[r2SCAN meta-GGA] Ca2Cu3ZnGa4 [P-4m2]: plasma frequency = 6.22 eV, rms Fermi velocity = 8.03 ×10⁵ m/s, resistivity times mean free path = 10.6 ×10⁻¹⁶ Ω m², lowest plasma frequency = 5.64 eV, highest plasma frequency = 6.49 eV, resistivity times mean free path along best axis = 9.34 ×10⁻¹⁶ Ω m²